{"compound": "Sb on AlAs(110)", "method": "r²SCAN with HSE06 band edges", "remark": "this method failed a lab check: a barrier's change between two contacts on one III–V crystal; this method failed a lab check: a barrier's change between two nitrides or other such compounds on Si or Ge", "electron barrier [eV]": 0.832, "hole barrier [eV]": 1.16}
{"compound": "FePt(101) [P4/mmm]/FeF₂(101) [P4₂/mnm] Schottky contact", "method": "r²SCAN+rVV10 with HSE06 band edges", "remark": "this method failed a lab check: a barrier's change between two metals on one substrate", "electron barrier [eV]": 2.09, "hole barrier [eV]": 1.62}
{"compound": "Pd2Si on CdSe(000-1)", "method": "r²SCAN with HSE06 band edges", "remark": "this method failed a lab check: a barrier's change between two contacts on one III–V crystal; this method failed a lab check: a barrier's change between two nitrides or other such compounds on Si or Ge", "electron barrier [eV]": 0.167, "hole barrier [eV]": 1.25}
{"compound": "BaPd(010) [Cmcm]/C(110) [Fd-3m] Schottky contact", "method": "r²SCAN+rVV10 with HSE06 band edges", "remark": "this method failed a lab check: a barrier's change between two metals on one substrate", "electron barrier [eV]": 3.77, "hole barrier [eV]": 1.54}